- tetragonal Ag2Br2Cl3Cs3 [No. 139]: r2SCAN meta-GGA hole mass (harmonic mean over directions) 1.004 m_e
- tetragonal K2O6SnTi [No. 99], indium incorporated on the tin sublattice (In_Sn), substituted fraction x = 1/4: r2SCAN meta-GGA (remark: doubtful) substitution energy 2.11 eV
- orthorhombic CrPt5 [No. 65], (010) surface, 11.7 Å thick: r2SCAN meta-GGA work function 5.44 eV
- monoclinic Al3AsInP3 [No. 8], (010) surface, 7.9 Å thick: DFT (PBEsol) ionization energy 5.57 eV
- orthorhombic ordered Ta0.1875Nb0.8125 [No. 38], tungsten incorporated on the tantalum sublattice (W_Ta) (next to 6 Nb and 2 Ta), substituted fraction x = 1/6: r2SCAN+SOC density of states within about 0.4 eV of the Fermi level 1.307 states/eV per atom
- La3Co2Ge4 [C2/m], Si substituting for Ge (3-fold site), 1 in 12: BEEF-vdW density of states within about 0.4 eV of the Fermi level 0.680 states/eV per atom
- WPt2Cu [P4/mmm]: PET-MAD-S 1.6 (machine-learned potential) volume 14.5 Å³ per atom
- Ir3Pt [P4/mmm], (110) surface, 5.8 Å film: r2SCAN meta-GGA density of states within about 0.2 eV of the Fermi level 1.242 states/eV per atom
- tetragonal Ag2ScY3 [No. 123], (101) surface, 10.2 Å thick: HSE06 hybrid DFT work function 3.44 eV
- Au3Cu [Pm-3m], Be substituting for Au, 1 in 24: optB86b-vdW (remark: doubtful: it includes the strain energy of another functional's geometry) substitution energy 0.21 eV
- VCo3 [P63/mmc], (0001) surface, 12.0 Å film: DFT (PBEsol) (remark: doubtful) mean distance to the nearest neighbour 2.401 Å, distance between the film's outermost nuclei 9.971 Å, shortest distance between two atoms 2.346 Å
- cubic Hf3Si [No. 221], (111) surface, 4.9 Å thick: r2SCAN+SOC (remark: doubtful: it includes the strain energy of another functional's geometry) surface energy 1.81 J/m²
- tetragonal Nb4Ti4Zn [No. 139], neutral antisite niobium on the titanium sublattice (Nb_Ti), periodic cell with 27 atoms: HSE06 hybrid DFT density of states within about 0.4 eV of the Fermi level 0.953 states/eV per atom
- rhombohedral As3BiIr4S4 [No. 146]: r2SCAN meta-GGA hole mass (harmonic mean over directions) 0.560 m_e, shear modulus (Hill average) 106.5 GPa, Young's modulus (Hill average) 263.1 GPa, energy of mixing from IrBiS and IrAsS in the P213 structure 53.39 meV/atom, Poisson's ratio (Hill average) 0.236, longitudinal speed of sound in a polycrystal 5.371 km/s
- β-MoO4Zn, sulfur incorporated on the oxygen sublattice (S_O) (3-fold site), substituted fraction x = 1/32: DSH+SOC calculated widest gap near the Fermi level 2.966 eV, calculated gap between filled and empty levels 2.966 eV; vs lab value: undoped MoO4Zn (wolframite, P2/c): band gap 3.22 eV
- orthorhombic Al4As6Ga3Sb [No. 44], neutral aluminum self-interstitial (Al_i), periodic cell with 28 atoms: HSE06 hybrid DFT calculated widest gap near the Fermi level 0.350 eV, calculated gap between filled and empty levels 0.000 eV
- monoclinic Al2InMnS8Zn2 [No. 12]: DFT (PBEsol) volume 18.5 Å³ per atom
- tetragonal AgInSe2, (110) surface, 4.3 Å thick: DFT (PBEsol) ionization energy 5.85 eV
- trigonal Cd3Mg3S4Te2 [No. 156], neutral missing cadmium atom (v_Cd) (next to 1 S and 3 Te), periodic cell with 48 atoms: DD-r2SCANH (remark: doubtful: the moment doesn't fit the electron count, so bands are partly filled on this k-mesh) calculated widest gap near the Fermi level 0.734 eV, calculated gap between filled and empty levels 0.000 eV, net spin moment of the cell 1 μB, largest spin moment on one atom 0.204 μB
- Ba2LaO3, (001)-oriented slab, thickness: approx. 12 Å, indexing: ordered cell, substitution: Sr for outermost Ba: MS-B86bl density of states within about 0.2 eV of the Fermi level 0.348 states/eV per atom
- trigonal H6K2NiPd [No. 164], neutral potassium self-interstitial (K_i), periodic cell with 30 atoms: r2SCAN+rVV10 density of states within about 0.4 eV of the Fermi level 0.119 states/eV per atom
- monoclinic PtRhY [No. 12]: DFT (PBEsol) density of states within about 0.4 eV of the Fermi level 0.741 states/eV per atom
- tetragonal AgBRh4Sc2Zn [No. 107]: HISS longitudinal speed of sound in a polycrystal 5.278 km/s, transverse speed of sound in a polycrystal 2.557 km/s, elastic Debye temperature 351.6 K
- NbSe2IBr [P-1], sheet, 2 layers: r2SCAN+rVV10 cleavage energy 0.26 J/m²
- monoclinic Li3Ni2O6Sb [No. 12], (010) surface, 4.5 Å thick: r2SCAN meta-GGA largest spin moment on one atom 1.576 μB
- trigonal BeHSbSr [No. 156], neutral beryllium self-interstitial (Be_i), periodic cell with 72 atoms: r2SCAN meta-GGA largest shift of a host atom 0.567 Å
- Rb2YScS4 [P-3m1], (11-20) surface, 9.8 Å film: DFT (PBEsol) surface energy 0.60 J/m²
- monoclinic LaOSe2V [No. 12], (010) surface, 3.9 Å thick: SevenNet-l3i5 (machine-learned potential) surface energy 0.31 J/m²
- fluorite CeO2, germanium incorporated on the oxygen sublattice (Ge_O), substituted fraction x = 1/32: MGGAC net spin moment of the cell 3.997 μB, largest spin moment on one atom 0.363 μB
- trigonal BaO6RuSb [No. 149]: rMS-RPBEl largest spin moment on one atom 1.982 μB
- Nb8Al [Fmmm]: GFN1-xTB (tight binding) shear modulus (Hill average) 42.09 GPa, Young's modulus (Hill average) 112.1 GPa, Poisson's ratio (Hill average) 0.331
- YbRu2Ge2 [I4/mmm], Ag substituting for Ru, 1 in 10: MGGAC density of states within about 0.4 eV of the Fermi level 0.474 states/eV per atom